First-principles data

Calculations on ZnMoN2 in P6_3mc with r2SCAN (remark: the crystal is unstable) yield an energy given off on taking up solid Cu of 0.32 eV per Cu atom.
With r2SCAN, we obtain for Sc5MoN6 in C2/m an energy given off on taking up solid Cu of 0.00 eV per Cu atom and a mass that the first step takes up as Cu of 0.0 %.
With r2SCAN, we obtain for ScTi4N5 in Immm an energy given off on taking up solid Cu of 0.00 eV per Cu atom and a mass that the first step takes up as Cu of 0.0 %.